At the DFT-r2SCAN level, CuHSrZn (space group P4/nmm, tetragonal) shows a magnetization M of 0.00 Bohr magnetons per atom.